First-principles data

With HSE06 on r2SCAN geometries, we obtain for an O atom (bonded to 3 In and 1 Zn; 3.98 Å from the defect) at interstitial H (charge +1; as a hydroxyl; nearest metals Zn at 2.5 Å, Zn at 2.6 Å, In at 2.8 Å, Zn at 2.8 Å and Zn at 2.9 Å) in amorphous In-Ga-Zn oxide (In:Ga:Zn = 1:1:2) (remark: such values missed their lab check; a learned potential made the glass) a ¹⁷O quadrupolar coupling constant C_Q of -2.63 MHz.
Calculations on an In atom (bonded to 6 O; 3.77 Å from the defect) at interstitial H (charge +1; as a hydroxyl; nearest metals Zn at 2.4 Å, In at 2.6 Å, In at 2.7 Å, Zn at 2.9 Å and Zn at 3.0 Å) in a-InGaZnO4 model prepared by cooling at 3 K/ps with r²SCAN (remark: not checked against measurements; a learned potential made the glass; without the cell's charged background, about 0.2 eV higher per unit of positive charge; with the core hole its sign may differ) yield an initial-state In 1s binding energy relative to the average for indium in the defect-free film of 0.45 eV and an In 1s binding energy shift without final-state effects, relative to the same atom in the absence of the defect of 0.08 eV.